Calculated properties

Formula & Method & Result \\
\hline
gas-phase reaction Si(SiH3)(NMe2)3 → Si(NMe2)3 + SiH3 & PBE0-D3(BJ) & Si-Si distance to the leaving ligand in the reactant 2.357 Å; overall Wiberg-Mayer bond order between the leaving ligand and the rest of the complex 0.87; relaxed force constant of the bond that breaks 157 N/m; electronic dissociation energy with fragments kept at their geometries in the reactant 328 kJ mol⁻¹ \\
gas-phase reaction SiMe3(SiH3) → SiMe3 + SiH3 & PBE0-D3(BJ) & Si-Si distance to the leaving ligand in the reactant 2.347 Å; overall Wiberg-Mayer bond order between the leaving ligand and the rest of the complex 0.94; relaxed force constant of the bond that breaks 164 N/m; electronic dissociation energy with fragments kept at their geometries in the reactant 328 kJ mol⁻¹ \\
gas-phase reaction Si(SiMe3)4 → Si(SiMe3)3 + SiMe3 & PBE0-D3(BJ) & Si-Si distance to the leaving ligand in the reactant 2.345 Å; overall Wiberg-Mayer bond order between the leaving ligand and the rest of the complex 0.93; relaxed force constant of the bond that breaks 160 N/m; total Bader charge of the departing ligand in the reactant complex 0.04 e; electronic dissociation energy with fragments kept at their geometries in the reactant 327 kJ mol⁻¹ \\